DFT results

compound; space group; case; theory; adsorption energy of whole CH4 in r2SCAN [eV]
(102) LaSnO surface; No. 129; -; DFT (r2SCAN); -0.17
HfZr4N5; R-3m; (01-12) surface; DFT (r2SCAN); -0.20
NbS (niobium monosulfide); No. 187; (10-10)-oriented surface; DFT (r2SCAN); -0.14
(10-14) LaAuSb surface; No. 194; -; DFT (r2SCAN); -0.28
As2TeSe2; C2/m; (100) surface; DFT (r2SCAN); -0.07
(001) HfZr₄N₄ surface; No. 87; -; DFT (r2SCAN); -0.14
(100) PbLa₃I₃ surface; No. 214; -; DFT (r2SCAN); -0.20
(010) Er₂GaS surface; No. 63; -; DFT (r2SCAN); -0.16
(100) La₄Sn₂Sb surface; No. 122; -; DFT (r2SCAN); -0.19
(211) SmPd₃Se₄ surface; No. 223; -; DFT (r2SCAN); -0.28
(110) B2 iron rhodium surface; No. 221; -; DFT (r2SCAN); -0.06
TaZn2Al; P4/mmm; (111) surface; DFT (r2SCAN); -0.12